Within HISS, C_i near the a-Al2O3/a-InGaZnO4 interface (0.8 Å into the amorphous InGaZnO4 from interface 1, bonded to 1 Ga + 1 O at charge +2, Fermi level at the VBM of amorphous InGaZnO4, against graphite) (remark: one site in one model; not converged with the cell's size; not checked against measurements) is found to have a defect formation energy in charge state +2 of -3.77 eV.

Sn replacing In near the interface of an amorphous Al2O3 layer on amorphous In3GaZn2O8 (0.0 Å into the amorphous Al2O3 from interface 1, at a site bonded to 5 O, Fermi level at the VBM of amorphous In3GaZn2O8, against grey Sn and tetragonal In) was studied in HISS (remark: one site in one model; a hybrid's energy for a metal is a doubtful reference; not checked against measurements), where its defect formation energy in charge state +1 equals -2.68 eV.